First-principles data

According to DFT-r2SCAN, substitutional Ta on the Ti site (site 2 of 2) in SnTi₃C in C2/m, monoclinic (1-in-18 replacement) has a substitution energy E_sub of 0.94 eV. At the DFT-r2SCAN level, substitutional Li on the Pd site (site 3 of 4) in Pd₉Ti₂Ge in P4/mmm, tetragonal (1-in-36 replacement) shows a substitution energy E_sub of 0.49 eV. According to DFT-r2SCAN, substitutional Sn on the Ge site in Ti₂Hf₃Ge₃ in P6₃/mcm, hexagonal (1-in-12 replacement) has a substitution energy E_sub of 1.15 eV. According to rVV10, substitutional P on the Te site (site 2 of 4) in MoWS₂Te₂ in Pm, monoclinic (1-in-8 replacement) has a substitution energy E_sub of 0.32 eV. At the DFT-PBEsol level, substitutional K on the Rb site in VCu₂RbS₄ in Ama2, orthorhombic (1-in-4 replacement) shows a substitution energy E_sub of 0.13 eV. According to DFT-PBEsol, substitutional Nb on the Zr site (3-fold site) in MoZrCN in P3, trigonal (1-in-9 replacement) has a substitution energy E_sub of 0.26 eV. According to r2SCAN+D3(BJ), Sb substituting for Sn in Hf3Sn2S2Se8 in P-3m1 (1 in 6) has a substitution energy E_sub of 1.02 eV. At the TM level, Hf at a substitutional site in hcp cobalt (1-in-36 replacement) (remark: doubtful: it includes the strain energy of another functional's geometry) shows a substitution energy E_sub of 0.19 eV. According to DFT-r2SCAN, substitutional Bi on the Ge site in SrBaGeSe₄ in P2₁/m, monoclinic (1-in-4 replacement) has a substitution energy E_sub of 1.77 eV. At the DFT-PBEsol level, Cu substituting for Pt in Nb6PtAg in Pm-3 (1 in 4) shows a substitution energy E_sub of 2.08 eV. According to DFT-HSE06, substitutional Li on the Pd site in ZnPdYGe₂ in I-4m2, tetragonal (1-in-5 replacement) has a substitution energy E_sub of 0.96 eV. At the DFT-PBEsol level, substitutional Ba on the Sr site (site 2 of 2) in Cu₄Sr₃As₄ in P-3m1, trigonal (1-in-9 replacement) shows a substitution energy E_sub of 0.24 eV. According to DFT-r2SCAN, Pb substituting for In (site 1 of 3) in In3Ga3P2Sb4 in Cm (1 in 9) has a substitution energy E_sub of 0.97 eV. At the DFT-r2SCAN level, substitutional Br on the S site (site 2 of 2) in Zn₃S₂Se in P-4m2, tetragonal (1-in-16 replacement) shows a substitution energy E_sub of 2.26 eV. According to DFT-r2SCAN, substitutional Pt on the Ir site in IrMoO₆ in P4/mnc, tetragonal (1-in-4 replacement) (remark: doubtful: the cell isn't fully relaxed) has a substitution energy E_sub of 2.13 eV. According to DFT-PBEsol, Zn substituting for Cu (site 4 of 5) in Pt6Cu5 in P1 (1 in 15) has a substitution energy E_sub of -0.79 eV.